Simulation summary

When ordered Ge2.5Si2.5C (space group P1, No. 1) is calculated with DFT-PBEsol, the density of states within about 0.4 eV of the Fermi level is 0.183 states/eV per atom.